We ran Stillinger-Weber (force field) on Hg2Cd3S2Se3 (R3m, #160) and found that its elastic constant C44 is 25.56 GPa, its Poisson's ratio (Hill average) is 0.287, its longitudinal speed of sound in a polycrystal is 3.836 km/s, its transverse speed of sound in a polycrystal is 2.097 km/s and its elastic Debye temperature is 233.1 K. When Al2AsSb (P-4m2) (-2% biaxial strain in the (001) plane) is calculated with MACE-MPA-0 (machine-learned potential), the volume is 25.9 Å³/atom. When SiSn (P6_3mc, #186) (started as P63mc (form 1)) is calculated with DFT-LDA (remark: doubtful: it includes the strain energy of another functional's geometry), the energy relative to the R3m structure is 2.13 meV/atom. When WGeSi (Cm) (-4.5% uniaxial strain along [010]) is calculated with r2SCAN meta-GGA, the lattice constant a is 8.699 Å, the lattice constant b is 3.121 Å, the lattice constant c is 12.80 Å, the density is 11.35 g/cm³, the mean distance to the nearest neighbour is 2.604 Å and the shortest distance from Si to its first shell of neighbours is 2.567 Å. When B2Nb2SO7 (Cm, #8) (-1% biaxial strain in the (010) plane) is calculated with DFT (PBEsol), the lattice constant a is 8.537 Å, the lattice constant b is 6.283 Å, the lattice constant c is 5.546 Å, the density is 4.944 g/cm³, the mean distance to the nearest neighbour is 1.595 Å and the shortest distance from S to its first shell of neighbours is 1.875 Å. We ran DFT (PBEsol) on an ultrathin sheet of PtSe (on the lattice of PtTe) and found that its lowest optical phonon at the zone centre (negative if imaginary) is 102.6 cm⁻¹. When AuAlO2 (R-3m) is calculated with HSE06 hybrid DFT, the calculated band gap is 1.71 eV. When Mg2InAl3O8 (R-3m, #166) is calculated with SevenNet-l3i5 (machine-learned potential), the lowest optical phonon at the zone centre (negative if imaginary) is 137.7 cm⁻¹. When ZrVP (Pnma, #62) (-1.5% biaxial strain in the (100) plane) is calculated with SevenNet-l3i5 (machine-learned potential), the energy relative to the unstrained cell is 5.771 meV/atom and the mean in-plane stress, positive in tension is -4.033 GPa. We ran PET-OMat-S (machine-learned potential) on ScAg2 (I4/mmm, #139) (remark: without LO-TO splitting) and found that its top optical phonon is 203 cm-1. We ran DFT (PBEsol) on Fe13Mn3 (P4/mmm, #123) and found that its volume is 10.8 Å³/atom. When Mg2ZnO3 (P-6m2) (+2.4% uniaxial strain along [1-100], other dimensions held) is calculated with DFT (PBEsol), the energy relative to the unstrained cell is 3.721 meV/atom and the uniaxial stress, positive in tension is 4.165 GPa.